{"formula": "Ni₃Sb", "sg": "Pm3̄m", "xc": "SevenNet-l3i5 (machine-learned potential)", "compression modulus [GPa]": 166}
{"formula": "PbMg3S4", "sg": "R3m", "case": "at 2 GPa", "xc": "DFT (PBE)", "relative volume change [%]": -3.845}
{"formula": "ordered Ge₀.₂₅Si₀.₇₅", "sg": "P4̄m2", "xc": "DFT (PBEsol)", "atomic volume [Å³/atom]": 20.6}
{"formula": "ordered Ga₀.₅Al₀.₅P", "sg": "Cm", "xc": "DFT (PBEsol)", "ρ_calc [g cm⁻³]": 3.246, "nearest-neighbor distance averaged over all atoms [angstrom]": 2.358, "lattice parameter a [angstrom]": 14.31, "unit-cell parameter b [angstrom]": 3.848, "unit-cell edge length c [angstrom]": 6.662, "cell angle beta (conventional cell) [deg]": 117.7}